Computed values

Q: What does transition-state theory on r2SCAN-D4//PBE0-D3(BJ) give for the gas-phase reaction Si(NiPr2)(OMe)3 → SiH(OMe)3 + iPrN=CMe2 (remark: not checked against measurements)?
A: The log10 of the first-order rate coefficient at the high-pressure limit, in s⁻¹, at 200 °C is -17.1, the log10 of the first-order rate coefficient at the high-pressure limit, in s⁻¹, at 300 °C is -11.8 and the log10 of the first-order rate coefficient at the high-pressure limit, in s⁻¹, at 400 °C is -8.1.

Task: estimate the PBEsol + Boltzmann transport result for L12 TiIr3 (Pm-3m) (remark: the same calculation in r2SCAN missed its lab check).
Answer: phonon-limited electrical resistivity at 295 K 11.3 micro-ohm cm, phonon-limited electrical resistivity at 373 K 14.4 micro-ohm cm and phonon-limited electrical resistivity at 673 K 26.2 micro-ohm cm

Task: estimate the HSE06-D3(BJ)//r2SCAN+rVV10 result for tricarbonyl(trimethylenemethane)ruthenium adsorbed on a full inhibitor layer of (dimethylamino)trimethylsilane (bound by SiMe3(NMe2) + H* → SiC3H9* + C2H7N; 2.7 per nm²), less one molecule per cell, on Mo native oxide, modeled as a-MoO3 with 4.1 OH/nm² (in-plane cell area 1.46 nm²) (remark: not checked against measurements; a structure isn't fully relaxed; one patch of a glass that a learned potential made).
Answer: molecular adsorption energy, E(surface + molecule) − E(surface) − E(molecule) -0.79 eV

Q: What does ωB97M-V//ωB97X-D3(BJ) give for gaseous HfCl2(NH2)2 (name: diamidodichlorohafnium)?
A: The positive-ion energy change on relaxing from the neutral's geometry is -0.73 eV.

Task: estimate the HSE06 result for a vacancy of Sn in rutile SnO2 (P42/mnm) (charge -2, spin 1, about Ci symmetry, nucleus: Sn with 6 O at 1.93 to 2.12 Å, 2.1 Å from the atom with the most spin, mean of 2 alike) (remark: this charge is never the stable one).
Answer: ∫(ρ↑ − ρ↓) dV over the atom's Voronoi cell -0.005 electrons, local s-channel spin population (PAW-sphere projection) -0.004 electrons, net p-electron spin within the atom's projector augmented-wave sphere -0.007 electrons, d contribution to the site's PAW-sphere spin magnetisation -0.001 electrons and f-electron spin density integrated over the atomic PAW sphere 0.002 electrons

Task: estimate the r2SCAN-D4//ωB97X-D3(BJ) result for the reactant complex of the gas-phase reaction MoOF4 + B(OH)(OSiH3)2 → Mo(OB(OSiH3)2)(OH)F4 (singlet; second reactant: a molecular model of boron's hydroxyl; surface modeled: silica) (remark: not checked against measurements).
Answer: relative enthalpy ΔH at 298 K (isolated reactants taken as zero) -56.5 kJ mol⁻¹

Task: estimate the rev-vdW-DF2 result for CH3* → CH2* + H* on Rh(211).
Answer: length of the breaking C-H bond in the transition state 1.68 Å, absolute value of the transition-state imaginary frequency, frozen slab 766 cm⁻¹, net Bader charge of the adsorbate at the transition state -0.18 e and zero-point energy contribution to the forward activation barrier -0.11 eV

Task: estimate the r²SCAN result for an O atom (bonded to 3 In and 1 Zn; 2.74 Å from the defect) at interstitial H (charge +1; as a hydroxyl; nearest metals Zn at 2.3 Å, Zn at 2.5 Å, In at 2.5 Å, In at 2.6 Å and In at 2.8 Å) in a-InGaZnO4 (remark: such values missed their lab check; a learned potential made the glass).
Answer: ¹⁷O quadrupolar coupling constant C_Q -2.73 MHz and quadrupolar asymmetry parameter η_Q 0.81

Task: estimate the r2SCAN+rVV10 result for the reaction [C2H3O2]* + TiCl4 → Cl* + [C2H3O2]TiCl3* at a full inhibitor layer of acetic acid (bound by AcOH → C2H3O2* + ½ H2; 7.6 per nm²) on bare Ru(0001) surface (in-plane cell area 1.57 nm²) (remark: not checked against measurements).
Answer: ΔE‡ relative to the separated reactants 1.15 eV

Q: What does r2SCAN+rVV10 give for wurtzite Al0.67Sc0.33N with B on 16.7% of the cation sites ((0001) film at -2% biaxial strain, one quasi-random Al24Sc16B8N48 cell, uniform polarization reversal through the layered hexagonal structure) (remark: not checked against measurements)?
A: The transition-state energy for polarization switching, relative to the initial polar state is 291.6 meV per formula unit and the ΔE(reversed − initial), same dopant site occupancy is 24.5 meV per formula unit.

Task: estimate the RPBE on r2SCAN geometries result for Ag dissolved in NiAl (Pm-3m) (chemical-potential range limited by precipitation of the pure elements or by vacancies forming spontaneously, without other compounds as competing phases) (remark: the same calculation in r2SCAN missed its lab check).
Answer: activation energy for Al-vacancy-mediated diffusion at equilibrium under Ni-rich conditions, referenced to the most stable site 2.52 eV and equilibrium activation energy Q for diffusion via Al vacancies in the Al-rich limit, measured from its lowest-energy site 4.43 eV

Q: What does ωB97M-V//ωB97X-D3(BJ) give for the gas-phase dissociation GaBr3(NCMe)⁻ (in loosely held pieces) → GaBr2(NCMe) + Br⁻ (NCMe: acetonitrile) (remark: not checked against measurements)?
A: The E_diss at 0 K is 2.16 eV.

Q: What does r2SCAN-D4//ωB97X-D3(BJ) give for the bimolecular gas-phase insertion step SiCl2 + SiCl4 → Si2Cl6?
A: The heat of reaction ΔH at 298 K is -156.9 kJ mol⁻¹.

Task: estimate the RPBE result for off-center O on Si's site in Ti5Si3 (P63/mcm) (remark: not checked against measurements).
Answer: formation energy relative to the most stable O site in the extreme Ti-rich limit, where a native defect has zero formation energy 1.65 eV, formation energy relative to the most stable O site in the extreme Si-rich limit, where a native defect has zero formation energy 4.03 eV and ΔE_f relative to the most stable O site (midpoint chemical potentials) 2.84 eV

Task: estimate the r²SCAN result for an O atom (bonded to 3 In and 1 Ga at 1.87 to 2.29 Å) in amorphous oxide with a metal composition of In:Ga:Zn = 3:2:1 (pristine, quenched model 2) (remark: such values missed their lab check; a learned potential made the glass).
Answer: ¹⁷O quadrupolar coupling constant C_Q 2.26 MHz and quadrupolar asymmetry parameter η_Q 0.54

Q: What does LAK on r2SCAN geometries give for an O atom (neighbours Zn at 1.90 Å (which has 3 O), Zn at 2.01 Å (4 O), Zn at 2.05 Å (4 O), In at 2.26 Å (5 O); 2.4 Å from the defect) at an O vacancy (charge +1; the missing O was bonded to 1 In, 1 Ga and 2 Zn; nearest metals Zn at 1.8 Å, Zn at 2.1 Å, In at 2.1 Å, Ga at 2.4 Å and Zn at 3.5 Å) in amorphous oxide with a metal composition of In:Ga:Zn = 1:1:2 (remark: a learned potential made the glass; it may ionize in a larger cell; this form is never the stable one in HSE06)?
A: The l = 0 component of the spin population in the atom's PAW augmentation sphere is 0.008 electrons and the α minus β p-electron population in the atom's PAW sphere is 0.072 electrons.

Task: estimate the PBE0-D3(BJ)//ωB97X-D3(BJ) result for the gas-phase reaction MoOF4 + Si(NH2)4 → MoO(NH2)F3 + SiF(NH2)3 (second reactant: a molecular model of an amino group; surface modeled: silicon nitride) (remark: not checked against measurements).
Answer: heat of reaction ΔH at 298 K -45.2 kJ mol⁻¹

Task: estimate the harmonic transition-state theory on rev-vdW-DF2 result for the reaction Ir(MeCp)(chd)* + O* → Ir(cyclo[C(CH2)CHCHCHCH])(chd)* + OH* on Ir(111) precovered with 7.4 O per nm² (1.61 nm² cell, chd: 1,3-cyclohexadiene) (remark: this method missed its lab check on clean surfaces' barriers; an adsorbed state may be short-lived; may be too fast, as any rise to the separated fragments isn't counted).
Answer: log10 of the forward rate coefficient in s⁻¹ per surface site at 200 °C, for unit coverages of the reactants 2.7, log10 of the forward rate coefficient in s⁻¹ per surface site at 300 °C, for unit coverages of the reactants 4.6 and log10 of the forward rate coefficient in s⁻¹ per surface site at 400 °C, for unit coverages of the reactants 5.9

Q: What does scalar-relativistic PBE0 give for an isolated neutral In–In atom pair (ΔE = E_pair − ΣE_atom, lowest electronic state identified) (remark: not checked against measurements)?
A: The pair potential V(r) at r = 0.8 Å is 671.9 eV, the pair potential V(r) at r = 0.9 Å is 424.0 eV, the pair potential V(r) at r = 1 Å is 276.0 eV, the pair potential V(r) at r = 1.1 Å is 181.6 eV, the pair potential V(r) at r = 1.2 Å is 117.2 eV and the pair potential V(r) at r = 1.3 Å is 75.53 eV.

Q: What does HISS give for Ga on Si's site next to a vacancy of C in 4H-SiC (P63mc) (on the hexagonal site of Si and the quasi-cubic site of C, net spin 0 μB at charge +1 and 1 μB at charge 0) (remark: such values missed their lab check)?
A: The PL FWHM (0 K, electron capture, initial charge +1) is 0.38 eV and the PL FWHM (0 K, hole capture, initial charge 0) is 0.42 eV.

Q: What does r2SCAN+rVV10 give for the ligand transfer F* + HCl → Cl* + HF, which hands Cl to a top Ga atom (originally bonded to 3 F and 2 O) on surface-fluorinated β-Ga2O3(010), 11.6 F nm⁻² (1.37 nm² slab cell) (remark: the saddle covers only a later part of the step; the saddle may be that of another motion; the surface is metastable, as it has a lower form)?
A: The r(Cl-Ga) at the TS, bond formed is 2.21 Å, the r(H-F) at the TS, bond formed is 0.94 Å, the hydrogen-chlorine distance in the transition-state geometry, for the bond that breaks is 2.18 Å, the F-Ga distance at the transition state, a bond that the reaction breaks, shorter of two is 2.07 Å, the r‡(F-Ga), longer of two cleaved bonds is 4.59 Å and the ν_imag of the transition state (lower bound) is 49 cm⁻¹.

Task: estimate the a collision-limit estimate on ωB97M-V//PBE0-D3(BJ) result for the gas-phase reaction Pb(OiPr)2 → Pb(OiPr) + OiPr (remark: not checked against measurements).
Answer: upper bound on log10(k∞/s⁻¹) at 200 °C -10.9, upper bound on log10(k∞/s⁻¹) at 300 °C -5.6 and upper bound on log10(k∞/s⁻¹) at 400 °C -1.8

Task: estimate the transition-state theory on optB88-vdW//r2SCAN+rVV10 (no better than guessing on published processes) result for the initial uptake of (1-ethyl-1,4-cyclohexadiene)(ethylbenzene)ruthenium after the inhibitor pyridine (100 Pa; a full layer wherever it stays) on bare TiN(100) versus amorphous SiO2 with 4.1 OH per nm² (precursor at 10 Pa) (remark: r2SCAN+rVV10 missed its lab check on sticking probabilities; first steps on ideal surfaces, not a film's selectivity; one patch of a glass that a learned potential made; the reference surface relaxed to a lower form; the slab has a lower form; this approach missed its lab check on selectivity; uptake on SiO2 is rough; uptake on TiN(100) may be too low).
Answer: orders of magnitude in uptake-rate ratio, TiN(100) over SiO2, at 150 °C -68.8

Task: estimate the r2SCAN+rVV10//rev-vdW-DF2 result for (CH3)3CNH2* → CH3C(CH2)(CH3)NH2* + H* on Mo(110) (remark: not checked against measurements).
Answer: Δ_rE for separately adsorbed species -0.65 eV

Q: What does ωB97M-V//ωB97X-D3(BJ) give for gaseous BH2(AsH3) (name: (arsine)dihydridoboron) (remark: not checked against measurements; the neutral has a lower form)?
A: The VIE is 6.63 eV, the first adiabatic ionization energy is 6.45 eV and the adiabatic EA with rearrangement of the anion is 3.56 eV.

Q: What does HSE06-D3(BJ)//r2SCAN+rVV10 give for the etch step *Al + *OH + HBr(g) → *Al-Br + H2O(g) (HBr turning OH into H2O) on (0001)-oriented α-Al2O3 with a hydroxylated surface containing 15.3 bridged OH groups/nm² (1.37 nm² slab cell) (remark: not checked against measurements)?
A: The overall reaction energy, separated reactants to separated products is 0.11 eV and the most favorable ΔE_r among the sites examined, with reactants and products both at infinite separation is 0.11 eV.

Q: What does CCSD(T)//ωB97X-D3(BJ) give for the gas-phase dissociative electron attachment e⁻ + SnH3(NMe2) → SnH2(NMe2)⁻ + H (remark: not checked against measurements)?
A: The thermochemical threshold E_th(0 K) is 1.10 eV.

Task: estimate the r2SCAN ΔSCF on r2SCAN+rVV10 geometries result for a C atom (in C7H12HfNO2; bonded to H, 2 C and Hf; one of 5 alike) of the adsorbed product of the step O-Hf(C5H5)(NMe2)2* + H2O2 → O-Hf(C5H5)(NMe2)(OOH)* + HNMe2 (earlier: HfCp(NMe2)3 binds at O-H and loses NMe2 as HNMe2) on hydroxylated α-cristobalite SiO2(101) (single silanols, 4.9 OH/nm²) (adsorption density 0.61 nm⁻²) (remark: not checked against measurements; the product may have lower forms).
Answer: C 1s core-level shift with respect to C bound to H, 2 C and Hf in gas-phase CpHf(NMe2)3 0.07 eV, initial-state part of the C 1s shift (relative to C bonded to H, 2 C and Hf in gaseous HfCp(NMe2)3) 0.57 eV and final-state (screening) part of the C 1s shift (relative to C bonded to H, 2 C and Hf in gaseous HfCp(NMe2)3) -0.50 eV

Task: estimate the r2SCAN+rVV10 result for polar orthorhombic (Pca21) HfO2 with Sn on 6.25% of the cation sites ((001) film at +2% biaxial strain, one quasi-random Hf30Sn2O64 cell) (remark: not checked against measurements).
Answer: lattice parameter a 5.340 Å, b-axis lattice constant 5.116 Å and cell length c 4.997 Å

Task: estimate the LDA on r2SCAN geometries result for slip by [0001] on (10-10) in GaN (P63mc) (between atomic planes 1.84 Å apart) (remark: not checked against measurements; a relaxation didn't converge; the crystal came apart on this path, so it's no barrier to slip).
Answer: γ_us (normal relaxation only) 4534 mJ/m²

Q: What does dielectric-dependent range-separated hybrid r2SCAN give for S_Mo in free-standing monolayer 2H-MoS2 (remark: such values missed their lab check)?
A: The (+1/0) level relative to the valence band maximum is 0.56 eV, the (+1/0) level's depth below the conduction band minimum is 2.19 eV, the ε(+1/0) − E_vac is -6.10 eV, the (0/-1) level relative to the valence band maximum is 1.84 eV, the (0/-1) level's depth below the conduction band minimum is 0.91 eV and the ε(0/-1) − E_vac is -4.82 eV.

Q: What does r2SCAN on HSE06 geometries give for an oxygen interstitial defect adjacent to a carbon substitutional on nitrogen in beta-Si3N4 (charge 0, spin 1/2, on the N site with 3 Si at a mean 1.74 Å, about Cs symmetry, nucleus: Si with 4 N at 1.73 to 1.74 Å, 4.81 Å from the atom with the most spin, mean of 2 alike)?
A: The ∫(ρ↑ − ρ↓) dV over the atom's Voronoi cell is 0.003 electrons.